{"formula": "Al replacing Mo at the (112)[11̄0] STGB in C11b MoSi₂", "case": "Mo-site substitution at the loosest site, GB area per solute 0.82 nm²", "xc": "r²SCAN", "remark": "not checked against measurements", "impurity segregation energy with respect to a substitutional lattice site in bulk MoSi₂ (negative if bound) [eV]": -1.52}